Computed values

According to rev-vdW-DF2, a 2-atom Ti cluster on Si(111), with one CH3 on each top Si atom (lowest form found, unreacted with the surface) (remark: the same calculation in r2SCAN+rVV10 missed its lab check; may include a change of the surface itself; an atom lies within the surface; rests on an intact structure that is metastable against reacting with the surface; the flat form isn't level) has an energy per atom above the bulk-metal reference of 3.26 eV and a mean adsorption energy per atom relative to free atoms (positive = exothermic) of 2.13 eV.